Within MS-B86bl, the neutral Ta(V) defect in VTa3N4 (#187) (supercell size: 32 atoms, reference: pure elements) is found to have an E_form of -0.14 eV. Within r²SCAN+D3(BJ), Hg3BeS4 (#121) is found to have a harmonic mean of the directional hole effective masses of 0.244 m_e. ordered Ta0.25Nb0.75Ru (#139) was studied in r²SCAN, where its electronic density of states near the Fermi level (within about 0.4 eV) equals 1.035 states/eV per atom. Within PET-MAD-S 1.6 (machine-learned potential), Ta2Hf6Si2GeC (#5) is found to have a ΔEf of -0.52 eV per atom.